First-principles data

compound  space group  case  theory  volume per atom [Å3/atom]
ordered GaAs0.8Sb0.2  R3m, rhombohedral  -2.4% uniaxial strain along [0001]  GGA-PBEsol  23.5
ordered In0.75Ga0.25  Cmmm, orthorhombic  -  GGA-PBE  25.4
ordered Ga0.4Al0.6P0.4As0.6  Cm, monoclinic  -  PET-OMat-S (machine-learned potential)  22.5
Ca2NaO10Sb3  P4/mmm, tetragonal  -  GGA-PBE  14.4